Simulation summary

## Pmn21-HfO₂ (polar orthorhombic) as a freestanding (100) slab 7 cation layers thick, Miller indices referred to a 3.4 × 5.1 × 3.8 Å cell, clean surface
r2SCAN+rVV10 results
remark: not checked against measurements; it may have no barrier to the lower form; only metastable
surface energy (mean of both faces): 2.2 J/m^2
energy with respect to the bulk monoclinic (P21/c) phase: 881.5 meV per cation
E − E_min (E_min: lowest energy found for this film): 76 meV per cation
magnitude of the vacuum-level offset between the two faces: 0.00 eV

## substrate-free ZrO₂ film 8 cation layers thick, cut parallel to the (1̄01) plane of the monoclinic P21/c crystal, with 1 × (2 N in place of 3 O) per side per cell, in-plane cell area 35 Å²
PBEsol on r2SCAN+rVV10 geometries results
remark: not checked against measurements
surface energy (mean of both faces, relative to the crystal and free NH3 and H2O at 0 K): 3.2 J/m^2
formation energy relative to bulk monoclinic P21/c and gas-phase NH₃ and H₂O at 0 K: 874.6 meV per cation
energy of the substituted film plus released H₂O minus that of the bare film plus consumed NH₃, per 3 O replaced by 2 N: 4.034 eV
magnitude of the vacuum-level offset between the two faces: 0.00 eV